low-density a-InGaZnO4 (ρ = 5.53 g/cm³), 12 O atoms (those within 4 Å of the defect) at an O vacancy (charge +2; the missing O was bonded to 3 In and 1 Ga; nearest metals Ga at 2.1 Å, In at 2.3 Å, In at 2.6 Å, In at 2.6 Å and Ga at 3.3 Å)
functional: DFT-r2SCAN
remark: not checked against measurements; a learned potential made the glass; includes a lasting rearrangement of the glass; without the cell's charged background, about 0.2 eV higher per unit of positive charge
mean initial-state ΔE_B(O 1s) relative to the same atoms with no defect: 0.33 eV

methylated amorphous SiO2 with 2.8 Si-CH3/nm² and 1.4 OH/nm² (model of SiOCH), reaction triazole → C2H2N3* + H* (by N-H scission, opening one of the surface's Si-O bonds; triazole = 1,2,4-triazole), 1.45 nm² cell
functional: r2SCAN+rVV10
remark: one patch of a glass that a learned potential made; the slab may have a lower form
d_TS(H–O) of the bond formed in the reaction: 1.24 Å
d_TS(N–Si) of the bond formed in the reaction: 1.91 Å
d_TS(N–H) of the bond cleaved in the reaction: 1.21 Å
d_TS(O–Si) of the bond cleaved in the reaction: 2.08 Å
lower bound on the saddle-point imaginary frequency: 615 1/cm